First-principles data

formula & space group & system & theory & remark & result \\
\hline
borosilicate glass with four B to 15 Si (modelled as Si30B8O72) & - & one HF molecule, at one cell's lowest site, centred 2.59 Å from the nearest atom of the undisturbed glass, closest contact H to O 1.69 Å & PBE0-D3(BJ) on r²SCAN+rVV10 geometries & not checked against measurements; the glass is a bond-switching model & gas insertion energy E$_{ins}$ (w.r.t. the free gas, negative for binding) -0.45 eV \\
hexagonal AlCTa$_2$ & P6$_3$/mmc & interstitial Ti (Ti$_{i}$) & r²SCAN & not checked against measurements; a lower, disordered structure isn't counted; a lower resting form isn't counted; it pushes an atom of Al off its site & solution energy of Ti relative to bulk Ti 2.35 eV \\